Calculated properties

formula  system  method  remark  average bond length at the Ge sites [Å]  effective coordination number of Ge  average bond length at the Ti sites [Å]  effective coordination number of Ti
α-PbO2 phase of TiO2 with 3 germanium in place of titanium per 8 formula units  one quasi-random cell, stress-free, space group P1  r2SCAN+rVV10  not checked against measurements; the α-PbO2-type cell's phonons weren't tested  1.903  5.9  1.939  5.7